Calculated properties

Q: What does r²SCAN+rVV10 give for C14H14AgN5O2 (space group #13)?
A: The electron density of states mass is 6.0 m_e, the effective density of conduction states at 300 K is 3.7e+20 per cm³, the distance to the next conduction band is 0.00 eV, the hole density of states mass is 21 m_e, the effective density of valence states at 300 K is 2.5e+21 per cm³ and the distance to the next valence band is 0.00 eV.

Task: estimate the DFT-r2SCAN result for NdPaO4 (space group R-3m).
Answer: electron density of states mass 6.3 m_e, effective density of conduction states at 300 K 3.9e+20 per cm³, distance to the next conduction band 0.03 eV, hole mass 1.9 m_e, hole density of states mass 6.2 m_e and effective density of valence states at 300 K 3.9e+20 per cm³

Q: What does DFT-r2SCAN give for C<sub>2</sub>LiN<sub>4</sub>Yb (space group Pbcn, #60)?
A: The electron density of states mass is 7.6 m_e, the effective density of conduction states at 300 K is 5.2e+20 per cm³, the distance to the next conduction band of its spin is 0.00 eV, the distance to the conduction bottom of the other spin is 3.80 eV, the hole mass is 1.8 m_e and the hole density of states mass is 1.1 m_e.

Task: estimate the r²SCAN+rVV10 result for K3Er3NpS8 (space group R-3m).
Answer: electron density of states mass 7.5 m_e, effective density of conduction states at 300 K 5.2e+20 per cm³, distance to the next conduction band of its spin 0.04 eV, hole mass 9.3 m_e, hole density of states mass 6.7 m_e and effective density of valence states at 300 K 4.4e+20 per cm³

Q: What does r²SCAN+rVV10 give for Cl<sub>3</sub>O<sub>2</sub>Rb<sub>7</sub> (space group I4/mmm, #139)?
A: The electron density of states mass is 0.46 m_e, the effective density of conduction states at 300 K is 7.8e+18 per cm³, the distance to the next conduction band is 0.87 eV, the hole mass is 1.5 m_e, the hole density of states mass is 5.1 m_e and the effective density of valence states at 300 K is 2.9e+20 per cm³.

Q: What does r²SCAN+rVV10 give for BrCuLaP (space group R-3m, #166)?
A: The electron density of states mass is 1.9 m_e, the effective density of conduction states at 300 K is 6.4e+19 per cm³, the distance to the next conduction band is 0.66 eV, the hole mass is 4.0 m_e, the hole density of states mass is 5.9 m_e and the effective density of valence states at 300 K is 3.6e+20 per cm³.

Q: What does DFT-r2SCAN give for Cs<sub>3</sub>GaGe<sub>2</sub>O<sub>7</sub> (space group C2/c, #15)?
A: The electron density of states mass is 0.44 m_e, the effective density of conduction states at 300 K is 7.2e+18 per cm³, the distance to the next conduction band is 1.76 eV, the hole mass is 16 m_e, the hole density of states mass is 15 m_e and the effective density of valence states at 300 K is 1.4e+21 per cm³.

Task: estimate the r²SCAN+U+rVV10 result for Br<sub>8</sub>Co<sub>2</sub>Cs<sub>3</sub>Li (space group P-3m1, #164).
Answer: electron density of states mass 9.4 m_e, effective density of conduction states at 300 K 7.3e+20 per cm³, distance to the next conduction band of its spin 0.05 eV, hole mass 11 m_e, hole density of states mass 7.1 m_e and effective density of valence states at 300 K 4.8e+20 per cm³

Q: What does DFT-r2SCAN give for Ho3InS6 (space group Pnnm)?
A: The electron density of states mass is 0.66 m_e, the effective density of conduction states at 300 K is 1.4e+19 per cm³, the distance to the next conduction band is 0.00 eV, the hole mass is 1.2 m_e, the hole density of states mass is 1.3 m_e and the effective density of valence states at 300 K is 3.5e+19 per cm³.

Task: estimate the DFT-r2SCAN result for F<sub>11</sub>InTa<sub>2</sub> (space group Ibam, #72).
Answer: electron density of states mass 6.1 m_e, effective density of conduction states at 300 K 3.8e+20 per cm³, distance to the next conduction band 0.04 eV, hole mass 3.6 m_e, hole density of states mass 3.9 m_e and effective density of valence states at 300 K 2e+20 per cm³

Q: What does r²SCAN+rVV10 give for AuK<sub>2</sub>Se<sub>6</sub>U<sub>2</sub> (space group C2/m, #12)?
A: The electron density of states mass is 5.5 m_e, the effective density of conduction states at 300 K is 3.2e+20 per cm³, the distance to the next conduction band of its spin is 0.19 eV, the hole mass is 3.6 m_e, the hole density of states mass is 5.8 m_e and the effective density of valence states at 300 K is 3.5e+20 per cm³.

Q: What does DFT-r2SCAN give for KO<sub>2</sub>Pu (space group R-3m, #166)?
A: The electron density of states mass is 11 m_e, the effective density of conduction states at 300 K is 8.7e+20 per cm³, the distance to the next conduction band of its spin is 0.16 eV, the distance to the conduction bottom of the other spin is 0.59 eV, the hole mass is 1.4 m_e and the hole density of states mass is 1.5 m_e.

Task: estimate the r²SCAN+U result for KMn(PO4)2 (space group #2).
Answer: electron density of states mass 1.5 m_e, effective density of conduction states at 300 K 4.5e+19 per cm³, distance to the next conduction band of its spin 1.69 eV, distance to the conduction bottom of the other spin 2.51 eV, hole mass 3.4 m_e and hole density of states mass 5.8 m_e

Q: What does r²SCAN+U give for Ac<sub>2</sub>MnNiO<sub>6</sub> (space group C2/m, #12)?
A: The electron density of states mass is 0.85 m_e, the effective density of conduction states at 300 K is 2e+19 per cm³, the distance to the next conduction band of its spin is 1.63 eV, the distance to the conduction bottom of the other spin is 1.32 eV, the hole mass is 0.74 m_e and the hole density of states mass is 3.6 m_e.

Q: What does r²SCAN+rVV10 give for magnesium chloride diammoniate (space group Imma, #74)?
A: The electron density of states mass is 0.42 m_e, the effective density of conduction states at 300 K is 6.7e+18 per cm³, the distance to the next conduction band is 1.66 eV, the hole mass is 1.4 m_e, the hole density of states mass is 1.6 m_e and the effective density of valence states at 300 K is 5.1e+19 per cm³.

Task: estimate the r²SCAN+rVV10 result for Br<sub>6</sub>La<sub>3</sub>N (space group Pbca, #61).
Answer: electron density of states mass 11 m_e, effective density of conduction states at 300 K 9e+20 per cm³, distance to the next conduction band 0.00 eV, hole mass 3.4 m_e, hole density of states mass 3.8 m_e and effective density of valence states at 300 K 1.9e+20 per cm³

Q: What does r²SCAN+rVV10 give for C<sub>6</sub>H<sub>10</sub>O<sub>2</sub>S (space group Pnma, #62)?
A: The electron density of states mass is 2.9 m_e, the effective density of conduction states at 300 K is 1.3e+20 per cm³, the distance to the next conduction band is 0.16 eV, the hole mass is 7.2 m_e, the hole density of states mass is 9.4 m_e and the effective density of valence states at 300 K is 7.2e+20 per cm³.

Task: estimate the r²SCAN+rVV10 result for Br<sub>6</sub>GaLiRb<sub>2</sub> (space group Fm-3m, #225).
Answer: electron density of states mass 0.37 m_e, effective density of conduction states at 300 K 5.6e+18 per cm³, distance to the next conduction band 3.53 eV, hole mass 1.4 m_e, hole density of states mass 5.6 m_e and effective density of valence states at 300 K 3.3e+20 per cm³

Task: estimate the r²SCAN+rVV10 result for CsRbNaBi (space group P63mc).
Answer: electron density of states mass 0.13 m_e, effective density of conduction states at 300 K 1.1e+18 per cm³, distance to the next conduction band 1.56 eV, hole mass 2.3 m_e, hole density of states mass 4.5 m_e and effective density of valence states at 300 K 2.4e+20 per cm³

Task: estimate the r²SCAN+U result for Co<sub>2</sub>F<sub>9</sub>Rb<sub>3</sub> (space group C2, #5).
Answer: electron density of states mass 19 m_e, effective density of conduction states at 300 K 2.2e+21 per cm³, distance to the next conduction band of its spin 0.15 eV, hole density of states mass 28 m_e, effective density of valence states at 300 K 3.7e+21 per cm³ and distance to the next valence band of its spin 0.09 eV

Q: What does DFT-r2SCAN give for Ba<sub>2</sub>F<sub>10</sub>Mg<sub>3</sub> (space group C2/m, #12)?
A: The electron density of states mass is 0.52 m_e, the effective density of conduction states at 300 K is 9.4e+18 per cm³, the distance to the next conduction band is 0.55 eV, the hole mass is 20 m_e, the hole density of states mass is 11 m_e and the effective density of valence states at 300 K is 9.4e+20 per cm³.

Task: estimate the DFT-r2SCAN result for Ag<sub>3</sub>Cu<sub>3</sub>P<sub>2</sub>S<sub>8</sub> (space group P1, #1).
Answer: electron density of states mass 0.26 m_e, effective density of conduction states at 300 K 3.2e+18 per cm³, distance to the next conduction band 0.53 eV, hole mass 0.93 m_e, hole density of states mass 0.94 m_e and effective density of valence states at 300 K 2.3e+19 per cm³

Task: estimate the DFT-r2SCAN result for MgSnP14 (space group Pnma).
Answer: electron density of states mass 5.1 m_e, effective density of conduction states at 300 K 2.9e+20 per cm³, distance to the next conduction band 0.00 eV, hole mass 1.4 m_e, hole density of states mass 2.7 m_e and effective density of valence states at 300 K 1.1e+20 per cm³

Task: estimate the r²SCAN+rVV10 result for Ba<sub>2</sub>Se<sub>4</sub>Ti (space group P2<sub>1</sub>/m, #11).
Answer: electron density of states mass 3.3 m_e, effective density of conduction states at 300 K 1.5e+20 per cm³, distance to the next conduction band 0.09 eV, hole mass 1.1 m_e, hole density of states mass 2.8 m_e and effective density of valence states at 300 K 1.2e+20 per cm³